Simulation summary

Formula & System & Method & Remark & IR intensity per cell with the field normal to the surface [km/mol] \\
\hline
α-cristobalite SiO$_{2}$(101) surface with 4.9 single silanol groups per nm² & band of the rock of CH3 bonded to Si (mixed with the antisymmetric Si-C stretch of CH3 bonded to Si; the 3rd highest in wavenumber of 3 such; 2 modes per cell) at the reacting site before the step O-SiMe3* + HfCl4 → O-HfCl3* + SiMe3Cl (earlier: SiMe3(NMe2) binds at O-H and loses NMe2 as HNMe2), 1.6 nm² cell & r2SCAN+rVV10 & not checked against measurements; less sure, as it couples to atoms that were held & 0.1 \\